crystal; space group; system; method; E_vac − E_F [eV]
Mg4AgCu; I422; (100) surface, 16.2 Å film; HSE06 hybrid DFT; 3.51
IrRh4; -; (110) slab, t_film ≈ 8 Å, surface ∥ parent {210}_cubic, outermost Rh → Cu; mBEEF; 4.69
PtGaGe; F-43m; (110) surface, 10.5 Å thick; HSE06 hybrid DFT; 4.78
Ca3PdIn3Ge2; P-62m; (10-10) surface, 6.3 Å thick; r2SCAN+SOC; 3.52